Computed values

Ga₂AlAs₃ (space group P2₁, no. 4), neutral Ga antisite on the Al site, supercell size: 24 atoms, reference: pure elements; r2SCAN+D3(BJ) (remark: doubtful: it includes the strain energy of another functional's geometry); E_f: 0.33 eV
emplectite (CuBiS₂), (100) facet, film thickness 12.3 Å; PBEsol; E_surf: 0.42 J m-2
WSeTe (space group Pm, no. 6); PET-OMat-S+D3(BJ) (machine-learned potential); atomic volume: 22.5 Å3/atom
Pd₂Si (space group P31m, no. 157), Al-for-Si substitution (site 2 of 2), substituted fraction x = 1/9; RPBE (remark: doubtful: it includes the strain energy of another functional's geometry); substitution energy E_sub: -0.08 eV
ordered WSi₁.₅Ge₀.₅ (space group Amm2, no. 38); PET-MAD-S 1.6 (machine-learned potential); lowest Γ-point phonon frequency excluding acoustic modes (imaginary reported as negative): 153.3 1/cm
ordered TaW₀.₅Mo₀.₅P₂ (space group Amm2, no. 38), neutral vacancy on the Ta sublattice (site 1 of 2), 24-atom supercell; PW91; N(E) within ~0.4 eV of E_F: 0.373 states/eV per atom
Hg₂AsI (space group R3m, no. 160), nanosheet, 1-layer; PET-MAD-S 1.6 (machine-learned potential) (remark: doubtful: it includes the strain energy of another functional's geometry); formation energy: -0.11 eV atom⁻¹
Cd₂ZnS₂Se(11-20) (space group P3m1, no. 156), film thickness 4.1 Å; HSE06@PBE; CBM depth below vacuum: 3.57 eV
ordered Mg₀.₅Zn₀.₅O (space group R-3m, no. 166); PBE0@PBE; calculated band-gap energy: 5.19 eV [experimental value: Mg0.5Zn0.5O (alloy): band gap 4.5 eV (film)]
PtNiSi₂ (space group Pmn2₁, no. 31), Fe-for-Ni substitution, substituted fraction x = 1/8; LDA; lattice parameter along the a axis: 3.465 Å; length of lattice vector b: 5.278 Å; cell length c: 5.745 Å; average distance from the dopant site to its 10 nearest neighbors: 2.521 Å; change in average atomic volume: -0.293 %
Mg5ZnO6 (space group Cm), neutral Li interstitial, 36-atom cell, from the pure elements; PBEsol; E_f: 1.63 eV
TiSnS4 (space group C2/m), sheet, 1 layer; LDA; N(E) within ~0.2 eV of E_F: 0.158 states/eV per atom